Compound & System & Functional & Remark & Net s spin on the atom (in its PAW sphere) [electrons] & Net p spin on the atom (in its PAW sphere) [electrons] \\
\hline
InGaZnO$_{4}$ with an amorphous structure & O atom (neighbours Ga at 1.84 Å (which has 4 O), Zn at 2.00 Å (4 O), In at 2.09 Å (4 O); 2.84 Å from the defect) at an O vacancy (charge +1; the missing O was bonded to 2 In and 1 Ga; nearest metals In at 1.7 Å, Ga at 1.9 Å, In at 2.3 Å, Ga at 3.7 Å and Ga at 3.7 Å) & LAK on r2SCAN geometries & a learned potential made the glass; this form is never the stable one in HSE06 & 0.002 & 0.045 \\